crystal, symmetry, system, method, remark, result
defect chalcopyrite CdGa2Te4, I-4, -1% biaxial strain in the (100) plane, PET-OMAD-S+D3(BJ) (machine-learned potential), -, "energy relative to the unstrained cell 1.036 meV/atom; mean in-plane stress, positive in tension -0.575 GPa"
ordered Zr0.6Ti0.4N, No. 12, -, r²SCAN+rVV10, doubtful: it includes the strain energy of another functional's geometry, formation energy -2.0 eV/atom
Ho2Mn3Si, Cmcm, -, DFT-PBE, -, formation energy -0.2 eV/atom
chromium nitride, No. 139, uniaxially strained by -0.8% along [110], DFT-PBE, -, calculated band gap 0.0 eV
Li2TaNbO6 (lithium tantalum niobium oxide), No. 146, -1.2% (0001) biaxial strain, DFT-PBE, -, "energy relative to the unstrained cell 2.200 meV/atom; mean in-plane stress, positive in tension -2.653 GPa"
CdZn7Te8, R3m, -, DFT-PBE, -, volume 30 Å³/atom
NaF2 (sodium fluoride), -, two-dimensional (2D) nanosheet, DFT-PBEsol, doubtful, density of states within about 0.4 eV of the Fermi level 0.206 states/eV per atom
SnNi2P2 (tin nickel phosphide), No. 63, -, DFT-PBE, -, lattice constant a 3.323 Å; lattice constant b 11.07 Å; lattice constant c 9.109 Å